Computed values

crystal; symmetry; system; theory; result
Zn11Ni8MgGe4 (111); P1, #1; -; RPBE; RPBE E_ads(CO2, molecular) -0.19 eV
GaAuHf; P63mc, #186; V_Ga (q = 0); DFT (r2SCAN); net moment change per monovacancy (ΔM_vac) 0.00 μB
Ba3PdV4P8O32; P1, #1; -; r2SCAN+U; atomic volume 14 Å3/atom
Rh2Ni2As5; P-6m2, #187; -; DFT (r2SCAN); atomic volume 16 Å3/atom